First-principles data

* gaseous OsBr, name: osmium monobromide: r²SCAN-D4//ωB97X-D3(BJ) electronic energy difference (sextet minus quartet) 0.17 eV